DFT results

When a Pca2_1 HfO2 (001) slab in vacuum (6 cation layers) (1 by 2 cell, polar axis c, positive face gains 3 F⁻ and negative face has as many O swapped out for F per 52 Å² cell) is calculated with r2SCAN on r2SCAN+rVV10 geometries (remark: not checked against measurements; it may have no barrier to the lower form; only metastable), the E_vac at the face with positive polarisation charge referenced to E_vac at the face with negative polarisation charge is -0.14 eV. When a Pca2_1 ZrO2 (101) slab in vacuum (8 cation layers) (top and bottom surfaces each with 1 NH replacing oxygen per 37 Å² cell, polar direction c) is calculated with r2SCAN+rVV10 (remark: not checked against measurements; it may have no barrier to the lower form; sensitive to the arrangement of H; only metastable), the E_vac at the face with positive polarisation charge referenced to E_vac at the face with negative polarisation charge is -1.60 eV. We ran LDA on r2SCAN+rVV10 geometries on a Pca2_1 Hf0.5Zr0.5O2 (101) slab in vacuum (8 cation layers) ([001] polar axis, Hf and Zr on alternating atomic planes, HF adsorbed on both surfaces at 1 per 37 Å² each) (remark: not checked against measurements; it may have no barrier to the lower form; sensitive to the arrangement of H; only metastable) and found that its E_vac at the face with positive polarisation charge referenced to E_vac at the face with negative polarisation charge is -2.01 eV.